## Mo3Si (Pm-3n), V on Si's site, rich limits set by the pure elements or spontaneous vacancies, ignoring other compounds
RPBE on r2SCAN geometries results
remark: not checked against measurements
solution energy (Mo-rich, V from bulk V): 0.17 eV
solution energy (Si-rich, V from bulk V): 1.39 eV

## RhSi (Pnma), Be on Rh's site, rich limits set by the pure elements or spontaneous vacancies, ignoring other compounds
r²SCAN results
remark: not checked against measurements
solution energy (Rh-rich, Be from bulk Be): 2.29 eV
solution energy (Si-rich, Be from bulk Be): 0.60 eV

## intermetallic Ru2Al3 (No. 139), vanadium atom occupying a Ru lattice site, rich limits set by the pure elements or spontaneous vacancies, ignoring other compounds
RPBE on r2SCAN geometries results
remark: not checked against measurements
solution energy (Ru-rich, V from bulk V): 1.41 eV
solution energy (Al-rich, V from bulk V): -0.28 eV

## ZrSi2 (zirconium disilicide) (No. 63), B bound to the Zr vacancy, B next to 3 Si and 1 Zr, host Si displaced off the lattice sites, including the vacancy's formation, B taken from B2H6 with release of H2, removed Zr referred to the pure element
r2SCAN+rVV10 on rescaled r2SCAN geometries results
remark: not checked against measurements
solution energy (without zero-point energy): 4.70 eV
solution energy (with zero-point energy from r2SCAN): 4.35 eV

## added Co atom in a-Ta3N5, charge +1, Fermi level at mid-gap, mean over cells' lowest sites
PBEsol on r2SCAN geometries results
remark: not checked against measurements; a learned potential made the glass; the glass settled further in some cells
solution energy (against bulk Co): -0.43 eV
solution energy (against a free Co atom): -6.25 eV

## TiSi (Pnma), Co on Ti's site
RPBE on r2SCAN geometries results
remark: not checked against measurements
solution energy (against bulk Co and bulk Ti): 2.23 eV

## NbC (niobium carbide) (No. 225), Bi atom occupying a C lattice site (Bi_{C})
optB86b-vdW on r2SCAN geometries results
remark: not checked against measurements
solution energy (against bulk Bi and diamond): 8.76 eV

## Mo2C (dimolybdenum carbide) (No. 60), Hf atom occupying a Mo lattice site (Hf_{Mo}), rich limits set by the pure elements or spontaneous vacancies, ignoring other compounds
RPBE on r2SCAN geometries results
remark: not checked against measurements
solution energy (Mo-rich, Hf from bulk Hf): -0.91 eV
solution energy (C-rich, Hf from bulk Hf): -1.18 eV